Computed values

| Crystal | Symmetry | Case | Method | Remark | Result |
|---|---|---|---|---|---|
| α-SnSe | Pnma | +4.5% shear strain between [010] and [100] | optB88-vdW | - | total energy per atom referenced to zero strain 0.965 meV atom⁻¹; shearing stress (τ) 0.252 GPa |
| B2NP | No. 26 | (001) in-plane biaxial strain of +2.4% | GFN1-xTB (tight binding) | - | total energy per atom referenced to zero strain 18.01 meV atom⁻¹; average of the two in-plane principal stresses (tension taken as positive) 12.99 GPa |
| Zn7CaO8 | No. 156 | +2.25% biaxial (10-10) strain at constant perpendicular cell length | r2SCAN | - | total energy per atom referenced to zero strain 11.05 meV atom⁻¹; average of the two in-plane principal stresses (tension taken as positive) 6.086 GPa |
| β-beryllia | - | (110) in-plane biaxial strain of +2% | r2SCAN | - | total energy per atom referenced to zero strain 8.127 meV atom⁻¹; average of the two in-plane principal stresses (tension taken as positive) 9.303 GPa |
| NiPd2Sc3 | No. 123 | uniaxial strain ∥ [110]: -3%, transverse dimensions constant | HSE06 | doubtful | total energy per atom referenced to zero strain 9.036 meV atom⁻¹ |
| HfTi3Si2C6 | P3m1 | +0.75% biaxial strain in the (0001) plane | PET-OMat-S (machine-learned potential) | - | total energy per atom referenced to zero strain 1.325 meV atom⁻¹; average of the two in-plane principal stresses (tension taken as positive) 2.190 GPa |
| Rh2O3(II)-type gallium(III) oxide | - | -1% [001] uniaxial strain | r²SCAN+rVV10 | - | total energy per atom referenced to zero strain 0.929 meV atom⁻¹; uniaxial stress (tension positive) -3.213 GPa |
| B2PSb | No. 160 | +1.5% [0001] uniaxial strain | LDA | - | total energy per atom referenced to zero strain 3.104 meV atom⁻¹; uniaxial stress (tension positive) 4.500 GPa |
| lutetium tantalate | No. 13 | +0.8% [010] uniaxial strain | r2SCAN | - | total energy per atom referenced to zero strain 0.196 meV atom⁻¹; uniaxial stress (tension positive) 0.639 GPa |
| ordered In0.25Al0.75As0.5Sb0.5 | No. 160 | (0001) in-plane biaxial strain of +1.5% | LDA | - | total energy per atom referenced to zero strain 4.746 meV atom⁻¹; average of the two in-plane principal stresses (tension taken as positive) 1.860 GPa |
| FeSi-type ruthenium monosilicide | No. 198 | (111) in-plane biaxial strain of -3% | PET-MAD-S 1.6 (machine-learned potential) | - | total energy per atom referenced to zero strain 24.92 meV atom⁻¹; average of the two in-plane principal stresses (tension taken as positive) -10.46 GPa |
| Be3Zn2SeTe4 | R3m | -0.75% uniaxial strain along [11-20] | PBEsol | - | total energy per atom referenced to zero strain 0.364 meV atom⁻¹; uniaxial stress (tension positive) -0.673 GPa |